r2SCAN run on tetragonal Hf2CoAl8 [P4/mmm, no. 123] finished: magnetic moment = 0.00 μB/atom
r²SCAN+rVV10 run on monoclinic LiErCl4 [P2/c, no. 13] (remark: 4f moments left out) finished: magnetic moment = 0.00 μB/atom
PBEsol run on orthorhombic Sr7In3N2 [Cmmm, no. 65] finished: magnetic moment = 0.00 μB/atom
r²SCAN+rVV10 run on cubic Ag3TiTe4 [P-43m, no. 215] finished: magnetic moment = 0.00 μB/atom
r2SCAN run on Sc6Fe2Cd [Immm] finished: magnetic moment = 0.14 μB/atom
r2SCAN run on gamma-TeO2 [P212121] finished: magnetic moment = 0.00 μB/atom
r²SCAN+rVV10 run on tetragonal SrTe3O8 [P4_2/m, no. 84] finished: magnetic moment = 0.00 μB/atom
r2SCAN run on D019 Fe3Ga finished: magnetic moment = 1.84 μB/atom
r²SCAN+rVV10 run on rhombohedral Ti4SnSe8 [R-3m, no. 166] (remark: the magnetic order is undecided) finished: magnetic moment = 0.15 μB/atom
r²SCAN+rVV10 run on K2Sb4S7 [C2/c] finished: magnetic moment = 0.00 μB/atom
r2SCAN run on Ca5Ga2Bi [I4/mcm] finished: magnetic moment = 0.12 μB/atom
r²SCANh run on monoclinic MgSnAsP [Cc, no. 9] finished: magnetic moment = 0.00 μB/atom